First-principles data

cubic ZnAl3 (1 1 1) surface (#221), thickness t = 11.6 Å by PBEsol (remark: doubtful) => N(E) within ~0.2 eV of E_F 0.445 states/eV per atom
monoclinic Al3Ga2As5 (#8), substitutional Si impurity at the Ga site (SiGa) (site 2 of 2), 1 in every 6 substituted by r²SCAN => lattice parameter a 6.967 Å, lattice parameter b 4.017 Å, c-axis lattice parameter 16.46 Å, mean distance between the dopant and its 4 nearest neighbours 2.396 Å, per-atom volume change ΔV/V_0 -0.050 %
PdSe2 (Pa-3), neutral Se-on-Pd antisite, 24-atom cell by PBEsol => average nearest-neighbor outward relaxation at the defect site 0.145 Å, maximum host-atom displacement Δr_max 0.146 Å
monoclinic Sn4Si4C5Ge3 (#6), substitutional P impurity at the C site (PC) (next to 3 Si), doped with 10% phosphorus by r²SCAN (remark: doubtful: the cells may differ in a second way, such as a distortion that only some of them made, so their differences needn't come from the stated change) => N(E) within ~0.4 eV of E_F 0.132 states/eV per atom